Computed values

| formula | space group | method | remark | highest optical phonon frequency at Γ [1/cm] |
|---|---|---|---|---|
| Mg2Y3Sc | No. 123 | DFT (PBEsol) | without LO-TO splitting | 226 |
| Hf4TiZn5 | No. 123 | DFT (PBEsol) | without LO-TO splitting | 238 |
| SrMgZn2Ge2 | No. 164 | DFT (PBEsol) | without LO-TO splitting | 224 |
| OsRuP4 | No. 10 | DFT (PBEsol) | without LO-TO splitting | 524 |
| NiAgBi2 | No. 164 | PET-OMat-S (machine-learned potential) | without LO-TO splitting | 173 |
| Fe4Co3Pd | I4/mmm | DFT (PBEsol) | without LO-TO splitting | 297 |
| TiPdAl | No. 194 | MACE-MPA-0 (machine-learned potential) | without LO-TO splitting | 297 |
| Ru5Ni3 | No. 187 | DFT (PBEsol) | without LO-TO splitting | 280 |
| Sc3MnC3 | No. 63 | PET-OMat-S (machine-learned potential) | without LO-TO splitting | 822 |
| Mg3VRh4 | No. 123 | PET-OMat-S (machine-learned potential) | without LO-TO splitting | 326 |
| CsAlH2 | No. 63 | PET-OMat-S+D3(BJ) (machine-learned potential) | without LO-TO splitting | 1594 |
| Mg4PdAl | No. 97 | MACE-MPA-0 (machine-learned potential) | without LO-TO splitting | 305 |
| Fr2Ni3S4 | Fmmm | DFT (PBEsol) | without LO-TO splitting | 377 |
| La4AgIn | No. 123 | DFT (PBEsol) | without LO-TO splitting | 115 |
| Fe2Pd6Cu | No. 69 | PET-OMat-S (machine-learned potential) | without LO-TO splitting | 228 |
| Sc6GeS5 | No. 12 | DFT (PBEsol) | without LO-TO splitting | 330 |